DFT results

| formula | case | theory | log10 of the equilibrium fractional coverage by the intact molecule, ignoring reactions (250 °C) |
|---|---|---|---|
| bare W(110) | N,N-dimethylaniline adsorbed, 1.13 nm² cell, gas at 10 Pa | transition-state theory on r2SCAN+rVV10 | 0.0 |